Calculated properties

| formula | space group | system | theory | remark | p-projected spin magnetization within the atom's PAW sphere [electrons] |
|---|---|---|---|---|---|
| beta-Ga₂O₃ | No. 12 | Be-on-Ga substitution, charge +1, spin 1, on the Ga site with 4 O at a mean 1.84 Å, about C1 symmetry, nucleus: O with 1 Be at 1.79 Å and 2 Ga at 2.15 to 2.18 Å, with the most spin | HSE06 | a lower, rearranged state exists | 0.736 |
| wurtzite AlN | - | pair made of a C-on-N substitution and a B-on-Al substitution, charge 0, spin 1/2, about C1 symmetry, nucleus: N with 1 B at 1.66 Å and 3 Al at 1.91 to 1.92 Å, 2.66 Å from the atom with the most spin | HSE06 | - | 0.026 |
| h-BN | P63/mmc | Mg on B's site next to Si on B's site, at the measured lattice, charge +1, spin 1/2, about C1 symmetry, nucleus: N with 3 B at 1.43 to 1.45 Å, 2.39 Å from the atom with the most spin | HSE06 | - | 0.033 |
| HfSiO4 | I41/amd | Ti on Hf's site next to a vacancy of O, charge -1, spin 1/2, about Cs symmetry, nucleus: O with 1 Si at 1.61 Å, 1 Ti at 2.11 Å and 1 Hf at 2.20 Å, 2.11 Å from the atom with the most spin | HSE06 | - | 0.002 |
| alpha-quartz SiO₂ | No. 154 | pair made of the Cu interstitial and a Zr-on-Si substitution, charge +2, spin 1/2, about C1 symmetry, nucleus: O with 2 Si at 1.68 Å and 1 Cu at 1.92 Å, 1.92 Å from the atom with the most spin | HSE06 | - | 0.035 |
| monoclinic ZrO₂ | - | Au-on-Zr substitution, charge +2, spin 1/2, about C1 symmetry, nucleus: O with 3 Zr at 2.17 to 2.24 Å, with the most spin | HSE06 | - | 0.660 |
| zircon (ZrSiO₄) | - | Al-on-Si substitution, charge +1, spin 1, about C2 symmetry, nucleus: O with 1 Al at 1.79 Å and 2 Zr at 2.23 to 2.38 Å, with the most spin, mean of 2 alike | HSE06 | a lower, rearranged state exists | 0.675 |
| C-type Y₂O₃ | - | pair made of the H interstitial and a Ge-on-Y substitution, charge +1, spin 1/2, on the Y site with 6 O at a mean 2.28 Å, about C1 symmetry, nucleus: O with 1 Ge at 1.82 Å and 3 Y at 2.32 to 2.47 Å, 1.82 Å from the atom with the most spin | HSE06 | this charge is never the stable one | 0.066 |
| Si2N2O | Cmc21 | Ni on Si's site, charge -1, spin 3/2, about C1 symmetry, nucleus: N with 2 Si at 1.68 Å and 1 Ni at 1.88 Å, 1.88 Å from the atom with the most spin, mean of 2 alike | HSE06 | - | 0.129 |
| HfO₂ | No. 29 | In-on-Hf substitution, charge -2, spin 1/2, about C1 symmetry, nucleus: O with 3 Hf at 2.10 to 2.17 Å and 1 In at 2.26 Å, 2.26 Å from the atom with the most spin | HSE06 | this charge is never the stable one; the electron may be partly the host's own | 0.026 |
| α-Al₂O₃ | No. 167 | pair made of a Zn-on-Al substitution and an Y-on-Al substitution, charge +2, spin 3/2, about C1 symmetry, nucleus: O with 3 Al at 1.91 to 2.13 Å, with the most spin | HSE06 | the ground state is unsure | 0.606 |
| MgO | No. 225 | pair made of a N-on-O substitution and a Ga-on-Mg substitution, charge -1, spin 1/2, about C4v symmetry, nucleus: O with 6 Mg at 2.08 to 2.14 Å, 4.91 Å from the atom with the most spin, mean of 4 alike | HSE06 | this charge is never the stable one | 0.001 |